First-principles data

* Y3Se2 (#164), Cl dopant on a Se site (Cl(Se)), 1 in 14: r2SCAN density of states within about 0.4 eV of the Fermi level 0.666 states/eV per atom
* W3NbCN3 (#8), Mo dopant on a W site (Mo(W)) (next to 1 C and 5 N), 1 in 9: r2SCAN+SOC density of states within about 0.4 eV of the Fermi level 0.354 states/eV per atom
* Zn2MgSr5 (#69), La dopant on a Sr site (La(Sr)) (9-fold site), 1 in 20: BEEF-vdW density of states within about 0.4 eV of the Fermi level 1.141 states/eV per atom
* RuMnTiSi (#216): r2SCAN density of states within about 0.4 eV of the Fermi level 0.647 states/eV per atom, spin polarisation near the Fermi level -90.93 %, largest spin moment on one atom 1.211 μB
* Y6Sb5Se (#12): r2SCAN+SOC density of states within about 0.4 eV of the Fermi level 0.197 states/eV per atom
* RuNi2Ga3 (P4/mmm), Mn substituting for Ni, 1 in 8: PBEsol density of states within about 0.4 eV of the Fermi level 0.456 states/eV per atom, spin polarisation near the Fermi level -4.71 %, net spin moment of the cell 2.184 μB, largest spin moment on one atom 2.394 μB
* Zr6InAl (Pm-3), Ga substituting for Al, 1 in 4: vdW-DF3-opt1 density of states within about 0.4 eV of the Fermi level 1.104 states/eV per atom
* Pd3Te3Se (#8): HISS density of states within about 0.4 eV of the Fermi level 0.365 states/eV per atom, energy of mixing from Pd3Te4 and Pd3Se4 in the C2/m structure 7.295 meV/atom